First-principles data

- ZrTiCl₅F in No. 107: SevenNet-l3i5 (machine-learned potential) (remark: not the ground state; doubtful: the cell and its end members may not have kept one structure) energy of mixing ΔE_mix (reference states: ZrTiF₆ and ZrTiCl₆, both in space group Fm-3m) 45.18 meV/atom